First-principles data

With r²SCAN molecular dynamics, we obtain for one impact of a neutral 50 eV Xe atom on adsorbate-free monoclinic HfO₂(1̄11) (normally incident, aimed 0.80 Å from O at depth 1.2 Å and 1.59 Å from Hf at depth 1.2 Å, substrate temperature 0 K, depths relative to the highest substrate atom, negative above it) (remark: one trajectory, not a mean) a slab kinetic energy at 1.3 fs of 0.00 eV, a slab kinetic energy at 8.9 fs of 0.00 eV, a slab kinetic energy at 16.5 fs of 0.00 eV, a slab kinetic energy at 24.1 fs of 0.02 eV, a slab kinetic energy at 31.8 fs of 0.45 eV and a slab kinetic energy at 40.4 fs of 4.37 eV.

With r²SCAN molecular dynamics, we obtain for one impact of a neutral 25 eV Ar atom on F-exchanged β-Si₃N₄(0001) (6.0 NH₂ and 6.0 NH per nm², 4.0 NH₂→F exchanges per nm²) (incidence along the normal, b = 0.54 Å to H at height 0.8 Å above the top and b = 0.95 Å to N at the top, aimed 0.1 Å from the highest Si atom, slab at 0 K, depths referenced to the host's highest atom, positive below, negative above) (remark: the total energy wasn't well conserved; one trajectory, not a mean) a slab kinetic energy at 184.4 fs of 7.03 eV and a slab kinetic energy at 265.3 fs of 5.53 eV.